Compound, Symmetry, System, Theory, Remark, Result
rhombohedral Li₃MgO, "R3̄m, No. 166", -, r2SCAN, -, density of states N(E) averaged over approximately E_F ± 0.4 eV 0.394 states/eV per atom
monoclinic Nb₂W₂S₅Se₃, "Cm, No. 8", -, HSEsol+SOC, -, density of states N(E) averaged over approximately E_F ± 0.4 eV 0.286 states/eV per atom
rutile VO2, P42/mnm, -, LDA, -, density of states N(E) averaged over approximately E_F ± 0.4 eV 0.650 states/eV per atom; spin polarization ratio near the Fermi energy 49.82 %; max. atomic spin moment m_s 0.924 μB
orthorhombic NiAu₄Cu₃, "Pmmm, No. 47", -, vdW-DF3-opt2, -, density of states N(E) averaged over approximately E_F ± 0.4 eV 0.482 states/eV per atom
tetragonal VIr₆Rh, "P4/mmm, No. 123", "Nb at the vanadium position, 1 in 4", PBEsol, -, density of states N(E) averaged over approximately E_F ± 0.4 eV 0.922 states/eV per atom
Mg3Y3Au2Ga, P-62m, "neutral Y vacancy, 27-atom cell", HSE06, -, density of states N(E) averaged over approximately E_F ± 0.4 eV 0.557 states/eV per atom
cubic InCr₄CoSe₈, "F4̄3m, No. 216", "neutral Co antisite on the Cr site, 28-atom cell", PBEsol, -, density of states N(E) averaged over approximately E_F ± 0.4 eV 0.455 states/eV per atom; spin polarization ratio near the Fermi energy 70.94 %; total spin magnetic moment of the cell 16.8 μB; max. atomic spin moment m_s 2.914 μB
Sc7Ge2Te2, Imm2, "neutral Te-on-Ge antisite, 33-atom cell", HSE06, -, density of states N(E) averaged over approximately E_F ± 0.4 eV 0.608 states/eV per atom
trigonal Rb₂TcF₆, "P3̄m1, No. 164", -, r2SCAN+D3(BJ), "doubtful: the average over energy may be far from the value at the Fermi level itself, and can even change the other way", density of states N(E) averaged over approximately E_F ± 0.4 eV 0.928 states/eV per atom
CaZnGa3, I-4m2, -, r2SCAN, -, density of states N(E) averaged over approximately E_F ± 0.4 eV 0.205 states/eV per atom
hexagonal TiCoSi, "P6̄2m, No. 189", -, AM05, -, density of states N(E) averaged over approximately E_F ± 0.4 eV 0.693 states/eV per atom
cubic Pd₂NiZn, "Fm3̄m, No. 225", "neutral missing Zn atom, 32-atom cell", r2SCAN+rVV10, "doubtful: the run may have ended in a false, metastable or unconverged electronic or spin state", density of states N(E) averaged over approximately E_F ± 0.4 eV 0.778 states/eV per atom; spin polarization ratio near the Fermi energy -72.88 %; total spin magnetic moment of the cell 8.096 μB; max. atomic spin moment m_s 0.913 μB
trigonal Nb₄W₂Mo₃, "P3̄m1, No. 164", "Zr at the Nb position (14-fold site), 1 in 16", optB88-vdW, "doubtful: the average over energy may be far from the value at the Fermi level itself, and can even change the other way", density of states N(E) averaged over approximately E_F ± 0.4 eV 0.611 states/eV per atom
Nb2Ni, I4/mcm, "Zr substituting for Nb, 1 in 16", AM05, -, density of states N(E) averaged over approximately E_F ± 0.4 eV 1.084 states/eV per atom
monoclinic CoPt₄Ni₃Si₈, "Pm, No. 6", "Zn at the Pt position (site 1 of 4), 1 in 8", r2SCAN, -, density of states N(E) averaged over approximately E_F ± 0.4 eV 0.266 states/eV per atom
La5Ge2Te, Fmmm, -, r2SCAN, -, density of states N(E) averaged over approximately E_F ± 0.4 eV 1.073 states/eV per atom
monoclinic Y₄SnPTe₂, "P2/m, No. 10", "I at the Te position (site 1 of 2), 1 in 8", r2SCAN+SOC, -, density of states N(E) averaged over approximately E_F ± 0.4 eV 0.333 states/eV per atom
orthorhombic ordered Ta₀.₇₅Nb₀.₂₅P, "Pmm2, No. 25", -, r2SCAN, -, density of states N(E) averaged over approximately E_F ± 0.4 eV 0.164 states/eV per atom
monoclinic Sn₂Si₃C₂Ge₃, "C2, No. 5", "Fe at the Sn position, 1 in 6", PBEsol, -, density of states N(E) averaged over approximately E_F ± 0.4 eV 0.244 states/eV per atom; spin polarization ratio near the Fermi energy -18.38 %; total spin magnetic moment of the cell 1.929 μB; max. atomic spin moment m_s 1.752 μB
Rb2AcOsO6, Fm-3m, "Cl substituting for O, 4.17% Cl", HSE06, -, density of states N(E) averaged over approximately E_F ± 0.4 eV 0.404 states/eV per atom
tetragonal Sc₄Ru₃In, "P4/mmm, No. 123", "Ti at the Sc position, 1 in 16", PBEsol, -, density of states N(E) averaged over approximately E_F ± 0.4 eV 0.521 states/eV per atom
tetragonal FeNiAu₂, "P4mm, No. 99", -, PBEsol, -, density of states N(E) averaged over approximately E_F ± 0.4 eV 0.782 states/eV per atom; spin polarization ratio near the Fermi energy -57.59 %; max. atomic spin moment m_s 2.796 μB
tetragonal Mn₂IrCo₂NiGa₂, "P4̄m2, No. 115", "Fe at the Ni position, 1 in 4", r2SCAN, doubtful, density of states N(E) averaged over approximately E_F ± 0.4 eV 0.438 states/eV per atom; spin polarization ratio near the Fermi energy 43.34 %; total spin magnetic moment of the cell 35.1 μB; max. atomic spin moment m_s 3.468 μB
Ba2Au2SnAs, P-6m2, -, r2SCAN+SOC, doubtful, density of states N(E) averaged over approximately E_F ± 0.4 eV 0.430 states/eV per atom
trigonal ZrOsAs, "P31m, No. 157", -, HSE06, -, density of states N(E) averaged over approximately E_F ± 0.4 eV 0.393 states/eV per atom
fcc Cu, -, -, HSEsol, -, density of states N(E) averaged over approximately E_F ± 0.4 eV 0.247 states/eV per atom
Pt2Ni6Ge3Si5, Pm, "neutral Ni vacancy (site 4 of 6), 32-atom cell", r2SCAN, -, density of states N(E) averaged over approximately E_F ± 0.4 eV 0.311 states/eV per atom
hexagonal Ni₃Zn₄, "P6₃/m, No. 176", "Au at the Zn position (next to 9 Ni and 3 Zn), 1 in 16", r2SCAN+SOC, -, density of states N(E) averaged over approximately E_F ± 0.4 eV 0.581 states/eV per atom
B11 TiAg, P4/nmm, "Cd substituting for Ag, 1 in 16", LDA, -, density of states N(E) averaged over approximately E_F ± 0.4 eV 0.633 states/eV per atom
W3S2, I4/mmm, -, HSE06, -, density of states N(E) averaged over approximately E_F ± 0.4 eV 0.590 states/eV per atom
orthorhombic Sr₂Au₃CuGa₄, "C222, No. 21", -, N12, -, density of states N(E) averaged over approximately E_F ± 0.4 eV 0.462 states/eV per atom
VW5N6, P-6m2, -, HSE06, -, density of states N(E) averaged over approximately E_F ± 0.4 eV 0.412 states/eV per atom